Relaxed structures from a DFT study of W on Si's site at the C core of the Frank partial of vacancy type in SiC (P63mc)

They can include metastable forms and reference structures, such as a clean host or a free molecule. Learned potentials proposed many of the starting structures, and made any amorphous part.

The defect in the dipole's cell (C360Si359W), relaxed in r2SCAN:
720
Lattice="15.9459 -19.0004 0.0069 16.0182 19.0004 0.1043 0 0 12.3107" pbc="T T T"
C 15.934 -9.074 0.033
Si 19.472 -8.436 0.049
C 14.195 -6.487 0.05
Si 10.657 -5.568 0.022
C 21.251 -8.998 0.052
C 19.48 -6.548 0.069
Si 15.982 -5.93 0.066
Si 21.235 -5.867 0.072
C 16.033 -4.059 0.098
C 21.254 -4 0.091
C 10.705 -3.701 0.063
Si 17.797 -3.438 0.104
Si 12.547 -3.332 0.096
C 17.879 -1.565 0.141
Si 16.14 -0.934 0.148
Si 21.363 -0.913 0.145
C 8.974 2.916 0.068
C 14.297 3.408 0.141
C 19.496 3.423 0.147
Si 10.73 3.741 0.119
Si 21.251 3.992 0.142
Si 16.035 4.056 0.138
C 10.688 5.603 0.096
Si 7.116 5.747 0.057
C 16.012 5.929 0.114
C 21.277 5.853 0.106
Si 12.458 6.373 0.104
Si 17.771 6.571 0.111
C 7.126 7.654 0.059
C 12.467 8.252 0.088
C 17.767 8.463 0.091
Si 10.659 8.681 0.078
Si 15.99 9.076 0.088
C 12.689 -1.506 0.166
Si 10.976 -0.854 0.21
W 8.786 0.862 0.187
C 10.954 0.923 0.243
C 16.129 0.931 0.177
Si 14.391 1.549 0.184
Si 19.544 1.552 0.211
C 21.28 0.916 0.296
C 25.259 0.461 1.347
C 4.382 -0.377 1.444
Si 6.198 0.157 1.38
C 16.777 -16.755 1.488
C 18.616 -14.203 1.532
C 13.232 -14.037 1.509
Si 15.03 -13.488 1.523
C 15.04 -11.57 1.548
C 9.73 -11.095 1.525
Si 13.285 -10.821 1.542
C 7.942 -8.384 1.512
Si 11.511 -8.144 1.544
C 6.151 -5.681 1.496
Si 7.955 -5.228 1.49
C 7.974 -3.328 1.461
C 2.598 -2.916 1.47
Si 4.416 -2.328 1.462
Si 24.231 -1.104 1.538
Si 0.774 0.321 1.452
Si 27.184 0.532 1.485
C 6.336 2.267 1.506
Si 2.66 2.873 1.492
Si 20.404 -13.521 1.556
C 20.4 -11.59 1.576
Si 18.606 -10.998 1.566
C 18.597 -9.098 1.582
C 13.264 -8.928 1.558
C 23.923 -8.749 1.599
Si 16.829 -8.458 1.578
Si 22.117 -8.308 1.595
C 16.844 -6.568 1.601
C 22.117 -6.439 1.608
C 11.516 -6.261 1.561
Si 18.61 -5.938 1.611
Si 13.337 -5.83 1.59
Si 23.864 -5.712 1.599
C 18.649 -4.065 1.636
C 13.396 -3.981 1.629
C 23.844 -3.892 1.596
Si 15.182 -3.416 1.64
Si 20.399 -3.405 1.637
Si 9.797 -3.027 1.61
Si 25.497 -2.978 1.592
C 29.103 -2.935 1.573
C 30.881 -0.308 1.553
C 27.364 2.522 1.57
Si 29.186 3.027 1.586
Si 8.038 3.308 1.625
Si 23.879 3.803 1.578
C 8.026 5.219 1.609
C 23.933 5.65 1.592
C 13.369 5.837 1.647
Si 25.754 6.006 1.608
Si 9.778 6.095 1.63
Si 15.124 6.534 1.648
Si 20.416 6.51 1.643
C 9.796 7.979 1.618
Si 7.981 8.372 1.6
C 15.122 8.42 1.63
C 20.417 8.392 1.625
Si 23.993 8.727 1.616
Si 13.328 8.939 1.624
Si 18.653 9.075 1.627
C 13.316 10.839 1.606
C 18.636 10.972 1.612
Si 11.508 11.296 1.6
Si 22.195 11.414 1.613
Si 16.852 11.629 1.608
C 11.492 13.212 1.589
C 16.828 13.548 1.592
Si 13.212 14.086 1.584
Si 18.622 14.163 1.591
Si 14.962 16.752 1.567
C 15.276 -1.551 1.682
C 20.496 -1.544 1.677
Si 13.547 -0.911 1.701
Si 18.738 -0.936 1.683
C 13.542 0.93 1.718
C 18.702 0.928 1.739
Si 16.964 1.563 1.712
C 11.668 3.314 1.671
C 16.9 3.439 1.679
C 22.095 3.361 1.685
Si 13.404 3.983 1.671
Si 18.645 4.057 1.681
C 18.643 5.932 1.653
C 9.897 -1.196 1.763
Si 11.775 1.493 1.755
Si 22.172 1.516 1.873
C 8.679 -0.15 2.117
C 7.213 -0.611 2.737
Si 24.48 1.277 2.832
C 14.037 -16.692 3.018
Si 15.87 -16.099 3.031
C 8.826 -5.951 3.039
Si 5.294 -4.962 3.029
C 5.313 -3.031 3.005
Si 7.142 -2.539 2.965
C 1.68 -0.33 2.997
C 28.054 -0.27 3.049
Si 3.509 0.295 2.984
C 3.574 2.232 3.029
C 15.911 -14.173 3.059
Si 17.711 -13.558 3.073
Si 12.381 -13.296 3.052
C 17.716 -11.638 3.099
C 12.382 -11.382 3.076
Si 15.941 -10.97 3.092
Si 21.263 -10.887 3.122
Si 10.636 -10.566 3.067
C 15.934 -9.074 3.11
C 21.251 -8.998 3.129
C 10.598 -8.675 3.077
Si 14.177 -8.365 3.103
Si 19.472 -8.436 3.127
Si 24.796 -8.042 3.139
Si 8.843 -7.849 3.053
C 14.195 -6.487 3.125
C 19.481 -6.548 3.146
C 24.797 -6.171 3.137
Si 15.982 -5.93 3.142
Si 21.236 -5.867 3.149
Si 10.656 -5.573 3.102
Si 26.518 -5.27 3.135
C 10.702 -3.711 3.145
Si 22.992 -3.317 3.134
C 26.49 -3.34 3.129
Si 28.153 -2.335 3.107
C 23.16 -1.421 3.108
Si 29.953 0.355 3.089
Si 5.397 2.902 3.053
C 24.698 3.095 3.096
Si 26.543 3.327 3.118
C 5.38 4.868 3.088
C 26.601 5.249 3.143
Si 7.115 5.744 3.139
Si 23.076 6.333 3.143
C 7.126 7.652 3.137
C 10.661 10.561 3.14
C 15.97 10.978 3.15
Si 14.17 11.55 3.143
Si 19.53 11.581 3.15
C 14.14 13.491 3.127
C 19.512 13.496 3.134
Si 15.919 14.183 3.127
C 15.887 16.112 3.112
Si 17.706 16.744 3.112
C 16.033 -4.059 3.172
C 21.255 -4.001 3.167
Si 17.797 -3.438 3.179
Si 12.543 -3.335 3.171
C 17.877 -1.564 3.215
C 12.676 -1.508 3.236
Si 16.137 -0.934 3.218
Si 21.365 -0.913 3.221
C 16.124 0.932 3.244
Si 14.382 1.551 3.245
C 8.984 2.862 3.183
C 14.294 3.41 3.213
C 19.497 3.423 3.223
Si 10.732 3.743 3.204
Si 21.252 3.992 3.219
Si 16.034 4.057 3.212
C 10.688 5.602 3.176
C 16.011 5.93 3.19
C 21.278 5.853 3.184
Si 12.458 6.373 3.182
Si 17.771 6.571 3.188
C 23.076 8.207 3.153
C 12.467 8.252 3.166
C 17.767 8.462 3.17
Si 10.659 8.68 3.156
Si 21.32 8.956 3.162
Si 15.99 9.076 3.166
C 21.299 10.845 3.154
Si 10.958 -0.87 3.272
C 11.022 0.915 3.332
Si 19.548 1.553 3.285
C 21.283 0.917 3.372
Si 9.203 1.016 3.452
Si 6.343 0.204 4.36
C 25.258 0.462 4.426
C 7.989 -3.329 4.527
C 2.613 -2.907 4.547
Si 4.44 -2.315 4.532
C 4.474 -0.365 4.473
Si 0.769 0.321 4.536
C 16.776 -16.754 4.569
C 18.614 -14.201 4.611
C 13.231 -14.037 4.587
Si 15.03 -13.488 4.601
Si 20.404 -13.52 4.633
C 15.04 -11.57 4.626
C 9.73 -11.096 4.603
Si 18.606 -10.998 4.644
Si 13.285 -10.822 4.619
C 13.264 -8.93 4.635
C 7.943 -8.385 4.591
Si 11.512 -8.146 4.622
C 11.519 -6.264 4.638
C 6.157 -5.679 4.573
Si 7.964 -5.23 4.565
Si 24.231 -1.104 4.616
C 30.879 -0.308 4.636
Si 27.183 0.532 4.564
C 6.346 2.277 4.577
C 27.363 2.522 4.648
Si 2.659 2.876 4.572
Si 14.962 16.753 4.648
C 20.4 -11.59 4.654
C 18.597 -9.098 4.66
C 23.923 -8.748 4.676
Si 16.829 -8.458 4.655
Si 22.116 -8.307 4.673
C 16.845 -6.569 4.677
C 22.116 -6.439 4.686
Si 18.611 -5.938 4.687
Si 13.339 -5.831 4.666
Si 23.864 -5.712 4.677
C 18.65 -4.065 4.711
C 13.399 -3.982 4.703
C 23.843 -3.892 4.674
Si 15.185 -3.418 4.714
Si 20.4 -3.405 4.713
Si 9.811 -3.014 4.687
Si 25.496 -2.978 4.671
C 29.102 -2.935 4.652
Si 29.185 3.027 4.665
Si 8.035 3.304 4.7
C 11.684 3.323 4.749
Si 23.878 3.803 4.656
Si 13.415 3.992 4.748
C 8.028 5.216 4.688
C 23.933 5.65 4.671
C 13.374 5.842 4.725
C 18.644 5.933 4.73
Si 25.754 6.006 4.685
Si 9.776 6.097 4.708
Si 15.128 6.537 4.726
Si 20.417 6.51 4.721
C 9.796 7.981 4.696
Si 7.981 8.374 4.677
C 15.123 8.422 4.709
C 20.417 8.392 4.705
Si 23.993 8.726 4.695
Si 13.329 8.941 4.702
Si 18.654 9.077 4.706
C 13.317 10.84 4.685
C 18.637 10.974 4.693
Si 11.508 11.297 4.677
Si 22.198 11.414 4.692
Si 16.854 11.631 4.686
C 11.492 13.212 4.668
C 16.832 13.553 4.67
Si 13.212 14.086 4.663
Si 18.629 14.169 4.669
C 15.281 -1.553 4.753
C 20.499 -1.544 4.752
Si 13.553 -0.914 4.768
Si 18.742 -0.937 4.755
C 13.573 0.928 4.794
C 18.706 0.928 4.809
Si 11.832 1.508 4.833
Si 16.971 1.564 4.779
C 16.902 3.44 4.753
C 22.094 3.361 4.764
Si 18.646 4.057 4.756
C 9.943 -1.181 4.85
Si 22.171 1.516 4.952
C 8.762 -0.079 5.129
C 7.285 -0.563 5.747
Si 24.478 1.277 5.911
Si 7.178 -2.512 6.02
Si 3.567 0.301 6.04
C 14.037 -16.691 6.096
Si 15.87 -16.098 6.11
C 15.911 -14.172 6.137
Si 12.381 -13.296 6.13
Si 10.636 -10.567 6.145
Si 8.845 -7.846 6.131
C 8.832 -5.947 6.117
Si 5.308 -4.948 6.105
C 5.341 -3.005 6.078
C 1.714 -0.325 6.063
C 28.053 -0.269 6.128
C 3.586 2.235 6.103
Si 5.406 2.905 6.122
Si 17.711 -13.557 6.152
C 17.716 -11.638 6.177
C 12.383 -11.382 6.154
Si 15.941 -10.97 6.17
Si 21.262 -10.885 6.199
C 15.935 -9.074 6.188
C 21.25 -8.997 6.207
C 10.599 -8.676 6.155
Si 14.178 -8.366 6.18
Si 19.471 -8.435 6.204
Si 24.796 -8.041 6.216
C 14.197 -6.489 6.201
C 19.48 -6.547 6.224
C 24.797 -6.17 6.215
Si 15.983 -5.931 6.218
Si 21.235 -5.866 6.227
Si 10.661 -5.57 6.177
Si 26.518 -5.269 6.213
C 16.037 -4.061 6.246
C 21.254 -4 6.245
C 10.713 -3.706 6.219
Si 12.555 -3.336 6.245
Si 22.991 -3.317 6.212
C 26.49 -3.34 6.208
Si 28.153 -2.334 6.185
C 23.158 -1.42 6.186
Si 29.952 0.355 6.168
C 24.698 3.095 6.174
Si 26.543 3.327 6.196
C 5.383 4.87 6.164
C 26.601 5.25 6.221
Si 7.115 5.749 6.213
Si 23.075 6.333 6.222
C 7.125 7.655 6.213
C 23.077 8.208 6.232
C 12.468 8.255 6.244
C 17.769 8.464 6.248
Si 10.659 8.682 6.233
Si 21.321 8.959 6.241
Si 15.992 9.079 6.244
C 10.661 10.563 6.217
C 21.301 10.848 6.233
C 15.972 10.982 6.228
Si 14.172 11.552 6.221
Si 19.535 11.587 6.228
C 14.143 13.493 6.205
C 19.523 13.506 6.212
Si 15.923 14.187 6.205
C 15.896 16.117 6.189
Si 17.721 16.75 6.187
Si 17.801 -3.439 6.255
C 17.889 -1.566 6.287
C 12.706 -1.51 6.312
Si 10.997 -0.863 6.343
Si 16.153 -0.935 6.287
Si 21.363 -0.914 6.299
C 16.15 0.93 6.314
Si 14.422 1.554 6.312
C 8.998 2.868 6.259
C 14.307 3.414 6.287
C 19.495 3.422 6.301
Si 10.745 3.752 6.279
Si 21.251 3.992 6.298
Si 16.042 4.059 6.288
C 10.691 5.609 6.253
C 16.016 5.932 6.268
C 21.277 5.853 6.262
Si 12.462 6.377 6.259
Si 17.774 6.573 6.266
C 11.066 0.926 6.399
Si 19.544 1.551 6.363
C 21.279 0.916 6.451
Si 9.244 1.029 6.522
Si 6.38 0.239 7.447
C 4.508 -0.354 7.547
C 25.257 0.462 7.504
C 16.781 -16.753 7.644
Si 7.971 -5.215 7.642
C 8.005 -3.307 7.601
C 2.628 -2.899 7.623
Si 4.461 -2.302 7.608
Si 0.788 0.323 7.607
Si 27.182 0.532 7.642
Si 2.665 2.875 7.646
C 18.616 -14.202 7.687
C 13.231 -14.036 7.665
Si 15.03 -13.488 7.679
Si 20.404 -13.52 7.709
C 15.041 -11.569 7.704
C 20.4 -11.589 7.731
C 9.73 -11.095 7.681
Si 18.606 -10.997 7.721
Si 13.285 -10.821 7.697
C 18.596 -9.097 7.738
C 13.265 -8.929 7.713
Si 16.828 -8.457 7.733
C 7.944 -8.38 7.67
Si 11.513 -8.146 7.699
C 11.521 -6.266 7.714
Si 13.342 -5.834 7.742
C 6.165 -5.668 7.65
Si 25.496 -2.978 7.748
C 29.105 -2.933 7.729
Si 24.23 -1.103 7.694
C 30.889 -0.306 7.71
C 6.362 2.291 7.655
C 27.363 2.523 7.726
Si 29.185 3.028 7.742
Si 23.878 3.803 7.734
C 23.933 5.65 7.748
C 11.493 13.213 7.745
C 16.838 13.557 7.747
Si 13.213 14.088 7.74
Si 18.637 14.176 7.747
Si 14.967 16.755 7.724
C 23.923 -8.746 7.753
Si 22.116 -8.306 7.75
C 16.843 -6.568 7.756
C 22.116 -6.438 7.764
Si 18.609 -5.937 7.766
Si 23.863 -5.712 7.755
C 18.648 -4.064 7.79
C 13.408 -3.987 7.776
C 23.843 -3.891 7.752
Si 15.194 -3.42 7.79
Si 20.398 -3.405 7.792
Si 9.829 -3.005 7.759
C 15.314 -1.558 7.822
C 20.497 -1.544 7.832
Si 13.601 -0.914 7.829
Si 18.739 -0.938 7.836
Si 8.047 3.323 7.765
C 11.705 3.338 7.819
C 16.9 3.439 7.834
C 22.093 3.361 7.841
Si 13.431 4 7.823
Si 18.645 4.056 7.836
C 8.029 5.227 7.761
C 13.381 5.848 7.802
C 18.644 5.932 7.809
Si 25.754 6.007 7.764
Si 9.78 6.102 7.784
Si 15.133 6.54 7.803
Si 20.417 6.511 7.799
C 9.796 7.984 7.773
Si 7.98 8.377 7.753
C 15.125 8.425 7.786
C 20.418 8.394 7.783
Si 23.994 8.729 7.773
Si 13.33 8.943 7.78
Si 18.655 9.079 7.784
C 13.317 10.842 7.762
C 18.64 10.978 7.77
Si 11.509 11.298 7.755
Si 22.201 11.422 7.769
Si 16.856 11.635 7.764
C 9.983 -1.17 7.912
C 13.63 0.928 7.852
C 18.703 0.927 7.893
Si 11.913 1.53 7.872
Si 16.967 1.561 7.865
Si 22.169 1.516 8.03
C 8.809 -0.057 8.167
C 7.337 -0.534 8.846
Si 24.478 1.277 8.989
Si 7.198 -2.49 9.103
C 1.721 -0.324 9.138
Si 3.58 0.303 9.117
C 14.038 -16.691 9.173
Si 15.872 -16.098 9.186
C 15.912 -14.173 9.214
Si 17.712 -13.558 9.229
Si 12.381 -13.295 9.208
C 12.382 -11.381 9.232
Si 15.941 -10.969 9.248
Si 10.636 -10.564 9.223
C 10.598 -8.671 9.233
Si 8.844 -7.838 9.21
C 8.831 -5.932 9.2
Si 5.315 -4.936 9.183
C 5.355 -2.99 9.157
C 28.056 -0.269 9.203
Si 29.956 0.356 9.242
C 3.591 2.236 9.178
Si 5.408 2.905 9.199
C 5.384 4.871 9.241
C 17.716 -11.638 9.254
Si 21.261 -10.883 9.276
C 15.934 -9.074 9.266
C 21.249 -8.995 9.285
Si 14.177 -8.365 9.259
Si 19.471 -8.434 9.282
Si 24.796 -8.041 9.294
C 14.195 -6.487 9.282
C 19.479 -6.547 9.302
C 24.797 -6.17 9.293
Si 15.982 -5.93 9.298
Si 21.234 -5.866 9.305
Si 10.665 -5.571 9.251
Si 26.518 -5.269 9.29
C 16.034 -4.059 9.329
C 21.253 -4 9.324
C 10.724 -3.712 9.288
Si 17.799 -3.438 9.336
Si 12.57 -3.341 9.318
Si 22.991 -3.317 9.29
C 26.491 -3.339 9.285
Si 28.154 -2.334 9.261
C 23.158 -1.42 9.264
C 9.025 2.903 9.321
C 24.697 3.095 9.252
Si 26.543 3.327 9.274
C 26.6 5.25 9.298
C 10.699 5.615 9.33
Si 7.111 5.76 9.284
C 16.014 5.93 9.346
C 21.277 5.853 9.34
Si 23.075 6.333 9.299
Si 12.466 6.38 9.337
Si 17.773 6.572 9.344
C 7.123 7.662 9.288
C 23.076 8.209 9.309
C 12.47 8.256 9.321
C 17.768 8.464 9.325
Si 10.66 8.683 9.311
Si 21.321 8.961 9.318
Si 15.992 9.079 9.322
C 10.661 10.563 9.295
C 21.304 10.853 9.31
C 15.972 10.982 9.305
Si 14.172 11.553 9.298
Si 19.537 11.591 9.306
C 14.144 13.494 9.282
C 19.529 13.513 9.29
Si 15.925 14.189 9.282
C 15.899 16.118 9.265
Si 17.725 16.752 9.262
C 17.884 -1.566 9.373
C 12.775 -1.523 9.365
Si 11.103 -0.859 9.355
Si 16.146 -0.936 9.377
Si 21.362 -0.913 9.378
C 11.189 0.934 9.407
C 16.138 0.929 9.407
Si 14.403 1.549 9.41
Si 19.543 1.551 9.444
C 14.3 3.41 9.372
C 19.495 3.422 9.38
Si 10.768 3.766 9.353
Si 21.25 3.992 9.376
Si 16.038 4.056 9.37
C 21.279 0.916 9.53
Si 9.411 1.118 9.458
C 4.501 -0.355 10.633
Si 6.404 0.234 10.607
C 25.258 0.462 10.581
C 16.781 -16.754 10.72
C 13.232 -14.036 10.742
C 7.943 -8.38 10.746
C 6.166 -5.661 10.73
Si 7.968 -5.195 10.729
C 8.003 -3.259 10.704
C 2.622 -2.901 10.7
Si 4.455 -2.304 10.69
Si 0.783 0.322 10.68
Si 27.183 0.532 10.718
C 6.363 2.304 10.738
Si 2.665 2.874 10.723
C 18.618 -14.203 10.765
Si 15.03 -13.488 10.756
Si 20.406 -13.52 10.787
C 15.041 -11.569 10.782
C 20.401 -11.589 10.809
C 9.73 -11.094 10.758
Si 18.606 -10.998 10.799
Si 13.285 -10.82 10.775
C 18.597 -9.097 10.815
C 13.264 -8.928 10.791
C 23.922 -8.748 10.831
Si 16.828 -8.457 10.811
Si 22.116 -8.306 10.828
Si 11.512 -8.143 10.778
C 16.843 -6.568 10.835
C 22.116 -6.438 10.841
C 11.518 -6.261 10.794
Si 18.609 -5.937 10.844
Si 13.339 -5.83 10.824
Si 23.863 -5.712 10.832
C 23.843 -3.892 10.829
Si 9.844 -3.015 10.819
Si 25.496 -2.978 10.826
C 29.105 -2.934 10.805
Si 24.23 -1.103 10.771
C 30.887 -0.306 10.785
C 27.364 2.522 10.803
Si 29.186 3.027 10.819
Si 8.042 3.34 10.828
Si 23.878 3.803 10.812
C 8.024 5.24 10.827
C 23.933 5.65 10.826
Si 25.754 6.007 10.841
Si 7.98 8.375 10.832
Si 23.994 8.729 10.849
C 13.317 10.841 10.839
C 18.639 10.976 10.845
Si 11.508 11.298 10.833
Si 22.203 11.425 10.847
Si 16.855 11.633 10.841
C 11.492 13.212 10.822
C 16.836 13.556 10.824
Si 13.213 14.087 10.817
Si 18.634 14.175 10.824
Si 14.966 16.754 10.799
C 18.648 -4.064 10.87
C 13.401 -3.98 10.865
Si 15.188 -3.417 10.874
Si 20.398 -3.405 10.871
C 15.291 -1.554 10.918
C 20.496 -1.544 10.911
C 10.108 -1.196 10.885
Si 13.567 -0.915 10.935
Si 18.737 -0.937 10.918
C 9.208 -0.027 10.912
Si 16.964 1.561 10.949
C 11.685 3.318 10.91
C 16.899 3.438 10.914
C 22.094 3.361 10.919
Si 13.416 3.987 10.908
Si 18.644 4.056 10.914
C 13.374 5.839 10.881
C 18.643 5.932 10.886
Si 9.779 6.103 10.861
Si 15.128 6.535 10.882
Si 20.416 6.51 10.876
C 9.796 7.984 10.85
C 15.123 8.422 10.863
C 20.417 8.393 10.859
Si 13.329 8.942 10.858
Si 18.654 9.078 10.86
C 13.582 0.925 10.965
C 18.701 0.928 10.973
Si 11.835 1.497 11.003
Si 22.17 1.516 11.108
Si 24.479 1.277 12.066
C 14.038 -16.692 12.25
C 5.319 -3.019 12.241
Si 7.141 -2.473 12.235
C 7.034 -0.528 12.197
C 1.701 -0.329 12.214
Si 3.546 0.297 12.197
Si 15.871 -16.099 12.263
C 15.912 -14.173 12.291
Si 17.712 -13.558 12.306
Si 12.381 -13.295 12.285
C 17.716 -11.638 12.332
C 12.382 -11.381 12.31
Si 15.941 -10.97 12.325
Si 10.636 -10.565 12.3
C 10.598 -8.673 12.31
Si 14.177 -8.365 12.337
Si 8.843 -7.842 12.285
C 8.827 -5.941 12.274
Si 5.298 -4.949 12.263
Si 28.154 -2.334 12.339
C 23.158 -1.42 12.342
C 28.056 -0.27 12.281
Si 29.955 0.355 12.319
C 3.584 2.232 12.258
Si 5.403 2.906 12.283
C 24.698 3.095 12.329
C 5.382 4.87 12.321
C 15.892 16.114 12.342
Si 17.714 16.746 12.339
Si 21.263 -10.886 12.355
Si 24.796 -8.042 12.372
C 24.798 -6.171 12.37
Si 26.518 -5.27 12.368
Si 22.992 -3.317 12.367
C 26.491 -3.34 12.362
Si 26.543 3.327 12.351
C 26.601 5.25 12.376
Si 23.075 6.333 12.376
C 23.076 8.208 12.385
Si 21.32 8.959 12.394
C 10.661 10.562 12.373
C 21.301 10.849 12.384
C 15.971 10.979 12.381
Si 14.171 11.551 12.376
Si 19.532 11.584 12.382
C 14.141 13.492 12.359
C 19.516 13.5 12.367
Si 15.921 14.185 12.359
